Computed values

At the HSE06 ΔSCF on r2SCAN+rVV10 geometries level, a surface Al atom (bonded to 5 O, and to N of the adsorbate; 1.9 Å below the adsorbate-free surface's top heavy atom) beside intact adsorbed MeNH2 on am-Al2O3 with a surface OH concentration of 7.2 per nm² (coverage 0.90 per nm²) (remark: one small patch, and a learned potential made the glass; the surface is metastable, as it has a lower form) shows an Al 2p3/2 core-level shift with respect to the substrate line of 0.55 eV.